Computed values

VASP (PBE) gives Cd in Ag at 750 °C and +1 GPa (remark: positive pressure is hydrostatic tension) a solute-induced relaxation volume of 2.78 Å³, a hopping attempt frequency of 1.68 THz, an activation energy for solute diffusion of 1.25 eV and a log₁₀[D$_{solute}$/(cm² s⁻¹)] of -8.312.

VASP (PBE) gives an isolated Sb atom in bulk Cu subjected to −1.3 GPa at 395 °C (remark: positive pressure is hydrostatic tension) a solute-induced relaxation volume of 12.3 Å³, a hopping attempt frequency of 3.14 THz, an activation energy for solute diffusion of 1.47 eV and a log₁₀[D$_{solute}$/(cm² s⁻¹)] of -13.13.